| crystal | space group | case | theory | result |
|---|---|---|---|---|
| ordered Zr0.375Ti0.625N | R-3m | - | GGA-PBEsol | density of states within about 0.4 eV of the Fermi level 0.383 states/eV per atom |
| ordered Mg0.5Zn0.125Cd0.375Te | C2 | - | HSE | mean electron effective mass 0.15 m_e |
| B4PAs2Sb | R3m | C_B center (next to 4 As), 1 in 16 | HSE | substitution energy 3.2 eV |
| Ti3TaN | Pm-3m | V_Ti (q = 0) center, 40-atom cell | HSE | density of states within about 0.4 eV of the Fermi level 0.538 states/eV per atom |
| Ti3Ru2Sn3 | P-62m | - | HSE | computed band gap 0.0 eV |
| Sc5SnTe5 | C2/m | - | r²SCAN | formation energy -1.3 eV/atom |
| Ba6NiCu | P-31c | (11-20) facet, 7.6 Å film | r²SCAN+rVV10 | work function 2.3 eV |
| TaS2 | R-3m | Pt_Ta center, 1 in 8 | r²SCAN+rVV10 | density of states within about 0.4 eV of the Fermi level 0.462 states/eV per atom |
| D019 WIr3 | - | As_W center, 1 in 6 | MS2 | density of states within about 0.4 eV of the Fermi level 0.554 states/eV per atom |
| Mn4Rh3AuSb4 | P-43m | - | SevenNet-l3i5 (machine-learned potential) | bulk modulus 99 GPa |
| Pd2Ga2Al | P-3m1 | - | r²SCAN+rVV10 | density of states within about 0.2 eV of the Fermi level 0.220 states/eV per atom |
| HfPtGe | P-62m | (10-10) facet, 11.6 Å film | r²SCAN-L | work function 3.8 eV |
| ordered Zn0.25Cd0.25Hg0.5Te | P-42m | - | GGA-PBEsol | volume 33 Å³/atom |
| Sc2Cu2In | P4/mbm | - | PET-OMAD-S (machine-learned potential) | formation energy -0.4 eV/atom |
| Zr2S3Se | C2/m | sheet, 2 layers | HSE06+D3 | mean distance to the nearest neighbour 2.568 Å; height between the outermost atoms 9.549 Å; mean spacing of the layers 6.304 Å |
| ordered Ga0.4Al0.6P0.8As0.2 | Imm2 | As_Al (q = 0) center (site 2 of 3), 30-atom cell, from the pure elements | r²SCAN | formation energy 2.9 eV |